Relaxed structures from a DFT study of Cl2 adsorbed on bare β-Si3N4(0001)

They can include metastable forms and reference structures, such as a clean host or a free molecule. Learned potentials proposed many of the starting structures, and made any amorphous part.

A slab (Cl2H18N60Si45), relaxed in r2SCAN+rVV10 with the first 60 atoms held:
125
Lattice="13.1581 0 0 -6.5791 11.3953 0 0 0 24" pbc="T T F"
H 10.907 0.976 5
H 6.859 1.361 5
H 1.971 1.461 5
H 4.328 4.775 5
H 0.28 5.159 5
H 8.55 5.26 5
H -2.251 8.573 5
H 6.859 8.957 5
H 1.971 9.058 5
H 4.546 1.866 5.36
H -0.657 2.727 5.36
H 9.268 3.005 5.359
H -2.033 5.664 5.36
H 5.922 6.525 5.36
H 2.689 6.803 5.359
H 4.546 9.463 5.36
H -0.657 10.323 5.36
H -3.89 10.602 5.359
N 8.772 0 6.197
Si 10.487 0.212 6.197
Si 7.731 1.379 6.197
Si 1.52 2.207 6.197
N -0.203 2.392 6.197
N 4.609 2.426 6.197
N 8.752 2.779 6.197
N 2.193 3.798 6.197
Si 3.908 4.011 6.197
Si 1.152 5.177 6.197
Si 8.099 6.006 6.197
N -1.97 6.225 6.197
N 6.376 6.191 6.197
N 2.173 6.577 6.197
N -4.386 7.597 6.197
Si -2.672 7.809 6.197
Si 7.731 8.975 6.197
Si 1.52 9.804 6.197
N -0.203 9.989 6.197
N 4.609 10.023 6.197
N -4.406 10.375 6.197
N 4.386 0 7.649
N 10.985 1.02 7.649
N 1.97 1.372 7.649
N 6.782 1.406 7.649
Si 5.059 1.591 7.649
Si -1.152 2.42 7.649
Si 9.251 3.586 7.649
N -2.193 3.799 7.649
N 4.406 4.818 7.649
N 0.203 5.205 7.649
N 8.549 5.171 7.649
Si -1.52 5.389 7.649
Si 5.427 6.218 7.649
Si 2.672 7.384 7.649
N 4.386 7.597 7.649
N -2.173 8.617 7.649
N 1.97 8.969 7.649
N 6.782 9.003 7.649
Si 5.059 9.188 7.649
Si -1.152 10.017 7.649
Si -3.908 11.183 7.649
N 8.776 0.002 9.12
Si 10.508 0.184 9.074
Si 7.748 1.407 9.072
Si 1.489 2.213 9.071
N -0.234 2.352 9.114
N 4.66 2.422 9.115
N 8.733 2.823 9.115
N 2.197 3.802 9.114
Si 3.925 3.99 9.077
Si 1.164 5.203 9.074
Si 8.071 6.01 9.073
N -1.927 6.213 9.109
N 6.347 6.156 9.111
N 2.158 6.621 9.114
N -4.389 7.602 9.113
Si -2.657 7.777 9.091
Si 7.746 9.004 9.076
Si 1.498 9.811 9.066
N -0.224 9.97 9.111
N 4.653 10.011 9.117
N -4.422 10.425 9.116
N 6.812 1.306 10.55
N 2.027 1.457 10.546
N 0.232 5.115 10.539
N 8.612 5.242 10.54
N -2.243 8.625 10.547
N 2.009 9.035 10.543
N 4.38 0.008 10.596
N 10.896 1.027 10.55
Si 5.078 1.587 10.636
Si -1.176 2.409 10.637
Si 9.254 3.621 10.634
N 10.965 3.794 10.585
N 4.325 4.835 10.554
Si -1.512 5.386 10.642
Si 5.424 6.209 10.642
Si 2.674 7.401 10.635
N 4.387 7.596 10.594
N 6.822 8.936 10.555
Si 5.09 9.172 10.642
Si -1.208 10.004 10.578
Si -3.924 11.219 10.639
Si 7.949 1.476 11.793
Si 1.326 2.365 11.795
Si 3.864 3.777 11.795
Si 1.355 5.273 11.795
Si 7.961 6.199 11.784
Si -5.175 9.063 11.797
Si 1.347 9.941 11.795
Si 3.863 11.369 11.794
Si -2.582 7.666 11.942
N -0.253 2.369 12.042
N 4.647 2.402 12.041
N 8.772 2.821 12.038
N -1.898 6.211 12.028
N 6.375 6.2 12.023
N 2.159 6.637 12.041
N -0.264 9.922 12.015
N 4.609 9.979 12.042
N -4.421 10.454 12.043
N -4.335 7.623 12.243
N 2.186 3.808 12.259
N 2.17 11.388 12.262
Cl -1.629 9.033 13.563
Cl -2.86 8.203 15.111

A slab (Cl2H18N60Si45), relaxed in r2SCAN+rVV10 with the first 60 atoms held:
125
Lattice="13.1581 0 0 -6.5791 11.3953 0 0 0 24" pbc="T T F"
H 10.907 0.976 5
H 6.859 1.361 5
H 1.971 1.461 5
H 4.328 4.775 5
H 0.28 5.159 5
H 8.55 5.26 5
H -2.251 8.573 5
H 6.859 8.957 5
H 1.971 9.058 5
H 4.546 1.866 5.36
H -0.657 2.727 5.36
H 9.268 3.005 5.359
H -2.033 5.664 5.36
H 5.922 6.525 5.36
H 2.689 6.803 5.359
H 4.546 9.463 5.36
H -0.657 10.323 5.36
H -3.89 10.602 5.359
N 8.772 0 6.197
Si 10.487 0.212 6.197
Si 7.731 1.379 6.197
Si 1.52 2.207 6.197
N -0.203 2.392 6.197
N 4.609 2.426 6.197
N 8.752 2.779 6.197
N 2.193 3.798 6.197
Si 3.908 4.011 6.197
Si 1.152 5.177 6.197
Si 8.099 6.006 6.197
N -1.97 6.225 6.197
N 6.376 6.191 6.197
N 2.173 6.577 6.197
N -4.386 7.597 6.197
Si -2.672 7.809 6.197
Si 7.731 8.975 6.197
Si 1.52 9.804 6.197
N -0.203 9.989 6.197
N 4.609 10.023 6.197
N -4.406 10.375 6.197
N 4.386 0 7.649
N 10.985 1.02 7.649
N 1.97 1.372 7.649
N 6.782 1.406 7.649
Si 5.059 1.591 7.649
Si -1.152 2.42 7.649
Si 9.251 3.586 7.649
N -2.193 3.799 7.649
N 4.406 4.818 7.649
N 0.203 5.205 7.649
N 8.549 5.171 7.649
Si -1.52 5.389 7.649
Si 5.427 6.218 7.649
Si 2.672 7.384 7.649
N 4.386 7.597 7.649
N -2.173 8.617 7.649
N 1.97 8.969 7.649
N 6.782 9.003 7.649
Si 5.059 9.188 7.649
Si -1.152 10.017 7.649
Si -3.908 11.183 7.649
N 8.776 0.002 9.12
Si 10.508 0.184 9.074
Si 7.748 1.407 9.072
Si 1.489 2.213 9.071
N -0.234 2.352 9.114
N 4.66 2.422 9.115
N 8.733 2.823 9.115
N 2.197 3.802 9.114
Si 3.925 3.99 9.077
Si 1.164 5.203 9.074
Si 8.071 6.009 9.073
N -1.927 6.213 9.11
N 6.346 6.156 9.111
N 2.158 6.621 9.114
N -4.389 7.601 9.113
Si -2.657 7.777 9.091
Si 7.746 9.004 9.076
Si 1.498 9.811 9.066
N -0.224 9.97 9.111
N 4.653 10.011 9.117
N -4.422 10.425 9.116
N 6.812 1.306 10.55
N 2.027 1.456 10.546
N 0.233 5.115 10.539
N 8.612 5.242 10.54
N -2.243 8.625 10.547
N 2.009 9.035 10.543
N 4.38 0.008 10.596
N 10.896 1.027 10.55
Si 5.078 1.587 10.636
Si -1.176 2.409 10.637
Si 9.254 3.621 10.634
N 10.966 3.794 10.585
N 4.325 4.835 10.554
Si -1.511 5.385 10.642
Si 5.424 6.209 10.642
Si 2.674 7.401 10.635
N 4.387 7.596 10.595
N 6.822 8.936 10.555
Si 5.09 9.172 10.642
Si -1.207 10.004 10.578
Si -3.924 11.219 10.639
Si 7.95 1.476 11.793
Si 1.326 2.364 11.795
Si 3.865 3.777 11.795
Si 1.355 5.273 11.795
Si 7.961 6.199 11.784
Si -5.176 9.063 11.797
Si 1.347 9.941 11.795
Si 3.864 11.369 11.794
Si -2.583 7.664 11.94
N -0.253 2.368 12.042
N 4.648 2.402 12.041
N 8.772 2.821 12.038
N -1.897 6.21 12.028
N 6.375 6.199 12.024
N 2.159 6.637 12.041
N -0.263 9.923 12.015
N 4.61 9.978 12.042
N -4.421 10.453 12.043
N -4.336 7.622 12.243
N 2.186 3.808 12.259
N 2.17 11.389 12.263
Cl -1.628 9.03 13.564
Cl -2.855 8.193 15.108

A slab (Cl2H18N60Si45), relaxed in r2SCAN+rVV10 with the first 60 atoms held:
125
Lattice="13.1581 0 0 -6.5791 11.3953 0 0 0 24" pbc="T T F"
H 10.907 0.976 5
H 6.859 1.361 5
H 1.971 1.461 5
H 4.328 4.775 5
H 0.28 5.159 5
H 8.55 5.26 5
H -2.251 8.573 5
H 6.859 8.957 5
H 1.971 9.058 5
H 4.546 1.866 5.36
H -0.657 2.727 5.36
H 9.268 3.005 5.359
H -2.033 5.664 5.36
H 5.922 6.525 5.36
H 2.689 6.803 5.359
H 4.546 9.463 5.36
H -0.657 10.323 5.36
H -3.89 10.602 5.359
N 8.772 0 6.197
Si 10.487 0.212 6.197
Si 7.731 1.379 6.197
Si 1.52 2.207 6.197
N -0.203 2.392 6.197
N 4.609 2.426 6.197
N 8.752 2.779 6.197
N 2.193 3.798 6.197
Si 3.908 4.011 6.197
Si 1.152 5.177 6.197
Si 8.099 6.006 6.197
N -1.97 6.225 6.197
N 6.376 6.191 6.197
N 2.173 6.577 6.197
N -4.386 7.597 6.197
Si -2.672 7.809 6.197
Si 7.731 8.975 6.197
Si 1.52 9.804 6.197
N -0.203 9.989 6.197
N 4.609 10.023 6.197
N -4.406 10.375 6.197
N 4.386 0 7.649
N 10.985 1.02 7.649
N 1.97 1.372 7.649
N 6.782 1.406 7.649
Si 5.059 1.591 7.649
Si -1.152 2.42 7.649
Si 9.251 3.586 7.649
N -2.193 3.799 7.649
N 4.406 4.818 7.649
N 0.203 5.205 7.649
N 8.549 5.171 7.649
Si -1.52 5.389 7.649
Si 5.427 6.218 7.649
Si 2.672 7.384 7.649
N 4.386 7.597 7.649
N -2.173 8.617 7.649
N 1.97 8.969 7.649
N 6.782 9.003 7.649
Si 5.059 9.188 7.649
Si -1.152 10.017 7.649
Si -3.908 11.183 7.649
N 8.777 -0.001 9.122
Si 10.512 0.181 9.075
Si 7.754 1.407 9.068
Si 1.482 2.173 9.131
N -0.235 2.363 9.102
N 4.651 2.416 9.104
N 8.745 2.819 9.11
N 2.193 3.775 9.118
Si 3.916 3.977 9.068
Si 1.172 5.186 9.067
Si 8.06 6.013 9.07
N -1.934 6.224 9.102
N 6.339 6.158 9.111
N 2.156 6.61 9.105
N 8.756 7.602 9.123
Si -2.674 7.787 9.066
Si 7.726 9.021 9.13
Si 1.488 9.803 9.07
N -0.23 9.954 9.107
N 4.647 10.008 9.107
N -4.41 10.412 9.097
N 10.906 1.056 10.537
N 6.821 1.348 10.539
N 4.312 4.817 10.541
N 0.233 5.118 10.532
N 8.585 5.23 10.536
N -2.254 8.628 10.54
N 2.002 9.031 10.543
N 4.413 0.006 10.566
N 1.978 1.386 10.619
Si 5.088 1.589 10.62
Si -1.154 2.439 10.617
Si 9.25 3.621 10.626
N -2.196 3.821 10.586
Si -1.491 5.399 10.624
Si 5.394 6.192 10.628
Si 2.654 7.401 10.632
N 4.371 7.582 10.591
N 6.801 8.976 10.616
Si 5.067 9.166 10.633
Si -1.166 10 10.627
Si -3.882 11.175 10.614
Si 10.413 0.03 11.794
Si 7.932 1.498 11.806
Si 3.836 3.765 11.794
Si 1.384 5.222 11.779
Si 7.909 6.146 11.8
Si -2.753 7.577 11.784
Si 1.345 9.973 11.795
N -4.255 10.25 11.935
N -0.24 2.38 11.989
N 4.688 2.422 12.011
N 8.763 2.846 12.033
N 6.32 6.115 12.018
N -1.895 6.237 12.011
N 2.136 6.621 12.016
N -0.241 9.975 12.025
N 4.475 9.979 11.974
Si 1.389 2.172 12.105
Si 7.791 9.045 12.084
N 2.188 3.794 12.23
N 8.769 7.543 12.239
N 8.739 0.04 12.268
Cl 1.966 1.231 13.804
Cl 6.72 9.103 13.802

A slab (Cl2H18N60Si45), relaxed in r2SCAN+rVV10 with the first 60 atoms held:
125
Lattice="13.1581 0 0 -6.5791 11.3953 0 0 0 24" pbc="T T F"
H 10.907 0.976 5
H 6.859 1.361 5
H 1.971 1.461 5
H 4.328 4.775 5
H 0.28 5.159 5
H 8.55 5.26 5
H -2.251 8.573 5
H 6.859 8.957 5
H 1.971 9.058 5
H 4.546 1.866 5.36
H -0.657 2.727 5.36
H 9.268 3.005 5.359
H -2.033 5.664 5.36
H 5.922 6.525 5.36
H 2.689 6.803 5.359
H 4.546 9.463 5.36
H -0.657 10.323 5.36
H -3.89 10.602 5.359
N 8.772 0 6.197
Si 10.487 0.212 6.197
Si 7.731 1.379 6.197
Si 1.52 2.207 6.197
N -0.203 2.392 6.197
N 4.609 2.426 6.197
N 8.752 2.779 6.197
N 2.193 3.798 6.197
Si 3.908 4.011 6.197
Si 1.152 5.177 6.197
Si 8.099 6.006 6.197
N -1.97 6.225 6.197
N 6.376 6.191 6.197
N 2.173 6.577 6.197
N -4.386 7.597 6.197
Si -2.672 7.809 6.197
Si 7.731 8.975 6.197
Si 1.52 9.804 6.197
N -0.203 9.989 6.197
N 4.609 10.023 6.197
N -4.406 10.375 6.197
N 4.386 0 7.649
N 10.985 1.02 7.649
N 1.97 1.372 7.649
N 6.782 1.406 7.649
Si 5.059 1.591 7.649
Si -1.152 2.42 7.649
Si 9.251 3.586 7.649
N -2.193 3.799 7.649
N 4.406 4.818 7.649
N 0.203 5.205 7.649
N 8.549 5.171 7.649
Si -1.52 5.389 7.649
Si 5.427 6.218 7.649
Si 2.672 7.384 7.649
N 4.386 7.597 7.649
N -2.173 8.617 7.649
N 1.97 8.969 7.649
N 6.782 9.003 7.649
Si 5.059 9.188 7.649
Si -1.152 10.017 7.649
Si -3.908 11.183 7.649
N 8.779 0.001 9.125
Si 10.511 0.179 9.072
Si 7.754 1.407 9.07
Si 1.488 2.18 9.119
N -0.231 2.363 9.099
N 4.651 2.42 9.107
N 8.752 2.818 9.112
N 2.195 3.773 9.124
Si 3.918 3.983 9.071
Si 1.174 5.183 9.069
Si 8.061 6.009 9.07
N -1.926 6.23 9.11
N 6.341 6.158 9.112
N 2.153 6.61 9.108
N 8.754 7.599 9.122
Si -2.68 7.792 9.069
Si 7.72 9.008 9.124
Si 1.49 9.802 9.073
N -0.231 9.952 9.11
N 4.654 10.012 9.108
N -4.413 10.407 9.102
N 10.917 1.05 10.54
N 6.823 1.353 10.54
N 4.309 4.83 10.54
N 0.238 5.093 10.539
N 8.598 5.228 10.532
N -2.294 8.657 10.547
N 2.003 9.033 10.542
N 4.42 0.018 10.558
N 1.955 1.369 10.611
Si 5.095 1.601 10.625
Si -1.173 2.438 10.581
Si 9.248 3.619 10.631
N -2.187 3.822 10.599
Si -1.481 5.408 10.631
Si 5.397 6.2 10.632
Si 2.661 7.408 10.634
N 4.376 7.589 10.582
N 6.805 8.986 10.614
Si 5.064 9.17 10.635
Si -1.163 10.006 10.632
Si -3.855 11.192 10.576
Si 10.406 0.015 11.791
Si 7.936 1.497 11.805
Si 3.85 3.78 11.793
Si 1.392 5.245 11.776
Si 7.91 6.134 11.792
Si -2.735 7.569 11.784
Si 1.334 9.963 11.794
N -4.195 10.211 11.94
N -0.23 2.349 11.975
N 4.66 2.417 12.019
N 8.774 2.839 12.04
N 6.328 6.144 12.023
N -1.879 6.235 12.024
N 2.154 6.629 12.028
N -0.248 9.973 12.035
N 4.49 9.98 11.987
Si 1.443 2.186 12.077
Si 7.771 9 12.067
N 2.185 3.799 12.237
N 8.778 7.542 12.232
N 8.735 0.033 12.264
Cl 1.968 1.125 13.723
Cl 6.782 9.213 13.81
